| compound | symmetry | method | calculated E_g [eV] | lab value |
|---|---|---|---|---|
| RbHgO3C3N3 | Pnma | HSE06 hybrid DFT | 4.79 | - |
| Ac2O4 | C2/m | HSE06 hybrid DFT | 5.02 | - |
| Sr2NaSbBr8 | P2/m | HSE06 hybrid DFT | 3.32 | - |
| C10H18MgN12O6 | P-1 | r2SCAN+rVV10 | 3.30 | - |
| Al2Cu3Sr | Cmcm | r2SCAN meta-GGA | 0.00 | - |
| distorted antiperovskite Ca3AsN | - | HSE06 hybrid DFT | 1.70 | - |
| SrCs2H2F2 | I4/mmm | HSE06 hybrid DFT | 4.65 | - |
| MoTl2I2Cl4 | C2/m | HSE06 hybrid DFT | 0.95 | - |
| NiCuO2 | C2/m | HSE06 hybrid DFT | 3.02 | NiCuO2 (phase not stated): band gap = 2.4 eV (sol-gel film, grain size 115 nm) |
| MnY2Ge4O12 | Cmme | HSE06 hybrid DFT | 3.37 | - |
| NpCeNa2Cl8 | P-1 | HSE06 hybrid DFT | 3.47 | - |
| InPtTa6 | Pm-3 | r2SCAN meta-GGA | 0.00 | - |
| SrGeSe2 | Pmc21 | HSE06 hybrid DFT | 1.17 | - |
| Ni11Zr9 | I4/m | r2SCAN meta-GGA | 0.00 | - |
| PbNi3(P2O7)2 | P21/c | HSE06 hybrid DFT | 5.43 | - |
| Ba3Fe2HfO9 | P-3m1 | HSE06 hybrid DFT | 0.00 | - |
| Zn2AlSb(OH)12 | P-3 | HSE06 hybrid DFT | 4.80 | - |
| RuInSr2O6 | C2/m | HSE06 hybrid DFT | 2.59 | - |
| GaYbCsS3 | Cmcm | HSE06 hybrid DFT | 0.76 | - |
| Ca2Sb2O7 | Fd-3m | HSE06 hybrid DFT | 1.44 | Ca2Sb2O7 (Imma): band gap = 3.6 eV (powder) |
| Ag2La2O5 | C2/m | r2SCAN meta-GGA | 0.00 | - |
| NaLaEuF6 | P3 | HSE06 hybrid DFT | 3.22 | - |
| Sr3Ga2SnSi | Imm2 | HSE06 hybrid DFT | 0.00 | - |
| CaY2VO6 | P1 | HSE06 hybrid DFT | 3.07 | - |
| Sn3AgK2S8 | R3m | HSE06 hybrid DFT | 0.00 | - |
| chalcopyrite silver gallium sulfide | - | GW (G₀W₀@r2SCAN) | 2.35 | band gap = 2.75 eV (298 K) |
| CuZnP | C2 | HSE06 hybrid DFT | 0.27 | - |
| C8H6N2O2 | P-1 | r2SCAN+rVV10 | 2.18 | - |
| Ti2Fe4BaO11 | C2/c | HSE06 hybrid DFT | 2.96 | - |
| Al4Ga | R-3m | r2SCAN meta-GGA | 0.00 | - |
| PtMnPbO6 | P-31c | HSE06 hybrid DFT | 1.07 | - |
| LiPb2SbTe4 | P2/m | r2SCAN+rVV10 | 0.07 | - |